## Sr3Zn2Al2 (Pbcm)
r2SCAN results
Bader volume averaged over Sr sites: 22.5 Å³
Bader volume averaged over Zn sites: 29.6 Å³
Bader volume averaged over Al sites: 35.1 Å³

## HfRh4Zn2Ge (P4/mmm)
r2SCAN results
Hf 5d orbital occupancy per atom: 3.0
normalized first moment of the occupied Hf 5d projected density of states about EF: -3.50 eV
Rh 4d orbital occupancy per atom: 8.5
normalized first moment of the occupied Rh 4d projected density of states about EF: -3.03 eV
Zn 3d orbital occupancy per atom: 10
normalized first moment of the occupied Zn 3d projected density of states about EF: -7.62 eV

## Gd2TiO5 (P21/c)
r2SCAN results
elastic stiffness C46: 2.3 GPa

## Sn5GeSe6 (C2/m)
r2SCAN+rVV10 results
N_5s(EF) of Sn in states/(eV·Sn atom): 0.00
N_5p(EF) of Sn in states/(eV·Sn atom): 0.002
N_4s(EF) of Ge in states/(eV·Ge atom): 0.00
N_4p(EF) of Ge in states/(eV·Ge atom): 0.002
N_4p(EF) of Se in states/(eV·Se atom): 0.001

## Ca2LaAgF8 (I4/mmm)
r2SCAN results
F 2p orbital occupancy per atom: 5.7
barycentre of the filled part of the F 2p band referenced to the valence band edge Ev: -3.71 eV

## Sr3Mg2Al4 (C2/m)
r2SCAN results
closest Al–Al contact distance: 2.74 Å
nearest-neighbour Mg–Al distance: 2.85 Å
nearest-neighbour Sr–Al distance: 3.35 Å

## Mn2Co (I4/mmm)
r2SCAN results
(ρλ)_max (worst transport axis): 149 ×10⁻¹⁶ Ω m²

## Sc5Sb (Cmmm)
r2SCAN results
unscreened Drude ħω_p: 2.47 eV
lowest plasmon energy: 14.12 eV
negative of the ratio of the real to the imaginary part of the permittivity at 633 nm: 0.05
opaque-surface solar absorptance α_sol: 47 %
luminous transmittance T_lum for a 10 nm thin film: 38 %
bandwidth of hyperbolic dispersion: 0.00 eV

## Mg2RhPd (Fm-3m)
r2SCAN results
volume: 15.1 Å^3/atom

## Ce6TiSi2S14 (P3)
r2SCAN results
on-site magnetic moment m_Ti: 1.08 μ_B

## MnGe2O6 (P4_2/mnm)
r2SCAN+U shifted to the HSE06 gap results
calculated absorption threshold measured from the band-gap energy: 0.89 eV
lowest photon energy with direct absorption coefficient α_dir ≥ 10 μm⁻¹: 3.88 eV
coefficient of direct absorption for 589 nm light: 0.00 per μm
ideal solar cell efficiency for a 0.5 μm thick absorber with direct absorption only: 1.5 %

## La3Ni2Rh6Pt (R-3m)
r2SCAN results
unscreened Drude ħω_p: 3.09 eV
minimum unscreened ħω_p over polarizations: 2.73 eV
lowest plasmon energy: 10.45 eV
negative of the ratio of the real to the imaginary part of the permittivity at 633 nm: 0.35
opaque-surface solar absorptance α_sol: 36 %
luminous transmittance T_lum for a 10 nm thin film: 19 %